Calculated properties

We ran PW91 on the (010) surface of TiTaSi4 in Amm2 (3.5 Å film) and found that its density of states within about 0.2 eV of the Fermi energy is 0.974 states/eV per atom. When the (110) surface of BN in F-43m (8.9 Å film) is calculated with DFT-PBEsol, the γ_surf is 3.2 J m-2. As measured, bulk MgO (Fm-3m) has a band gap of 7.67 eV (ground-state structure, not zinc-blende; at Γ). We ran HSE03 on wurtzite magnesia(10-10) surface (8.6 Å film) and found that its calculated VBM–CBM gap is 4.1 eV. We ran DFT (LDA) on a neutral Ti vacancy in TiBrCl in P4/nmm (24-atom cell, from the pure elements) and found that its defect formation enthalpy ΔHf is -0.5 eV. When In5Sb2As3 in C2 is calculated with DFT-PBEsol, the mean atomic volume is 31 Å³/atom. We ran DFT-PBE on Ga2NAs in R3m and found that its mean atomic volume is 17 Å³/atom. When α-zirconium monosilicide(010) surface (5.7 Å film) is calculated with PW91, the work function φ is 3.8 eV. We ran mBJ on NaLi7F8 in Fm-3m (remark: doubtful) and found that its hole conductivity effective mass (directional harmonic mean) is 3.443 m₀.